First-principles data

one-shot HSE06 on r²SCAN+rVV10 orbitals and geometries gives a free-standing (110) film of 4 cation layers cut from polar orthorhombic (Pmn21) HfO2 (indexed on a 3.4 × 5.1 × 3.8 Å cell, bare) (remark: not checked against measurements) an E_surf (mean of both faces) of 1.3 J m⁻², an energy with respect to the bulk monoclinic (P21/c) phase of 606.8 meV per cation and an E(parent bulk) − E(monoclinic P21/c bulk) of 136.2 meV per cation.

r2SCAN meta-GGA gives an O atom (bonded to 2 In and 2 Zn; 3.87 Å from the defect) at interstitial H (charge -1; as H on metal; nearest metals Zn at 1.6 Å, Zn at 1.7 Å, In at 3.2 Å, In at 3.4 Å and Zn at 3.4 Å) in low-density amorphous structure of InGaZnO4 at 5.53 grams per cubic centimetre (remark: such values missed their lab check; a learned potential made the glass; usually not the lowest form at this charge; the sign means little, as η is near 1) a ¹⁷O C_Q of 0.94 MHz and a η_Q of 0.98.

r²SCAN ΔSCF on r²SCAN+rVV10 geometries gives a Si atom (in Cl2H2NSi; bonded to N and 2 Cl, and to O of the surface) of the adsorbed product of the step O-SiCl3* + NH3 → O-SiCl2(NH2)* + HCl (earlier: SiCl4 binds at O-H and loses Cl as HCl) on (101) surface of α-cristobalite SiO2 with a single-silanol density of 4.9 nm⁻² (at a coverage of 0.61/nm²) (remark: its lab check passed, but had no case like this; the product may have lower forms) a Si 2p3/2 binding energy (referenced to the vacuum level of the adsorbate-free surface, calibrated to one measured line) of 108.98 eV, a Si 2p3/2 CLS relative to the substrate component of 0.34 eV, a Si 2p3/2 CLS in the initial-state approximation, relative to the substrate peak of 0.56 eV and a final-state (screening) contribution to the Si 2p3/2 binding energy shift from the substrate line of -0.22 eV.

RPBE ΔSCF on r²SCAN+rVV10 geometries gives an N atom (bonded to 3 C, and to Ru of the surface) of intact adsorbed NMe3 on adsorbate-free Ru(0001) (at a coverage of 0.99/nm²) (remark: not checked against measurements) a core-level N 1s binding-energy shift (relative to N bonded to 3 C in gaseous NMe3, after adding the adsorbate-free surface's work function) of 0.29 eV.